orthorhombic C5Ge3Pb4Si4 (space group Imm2)
functional: r²SCAN
remark: doubtful: the cell and its end members may not have kept one structure
energy relative to the composition-weighted average of PbSiGe2 and PbSiC2 in their Amm2 forms: 58.84 meV/atom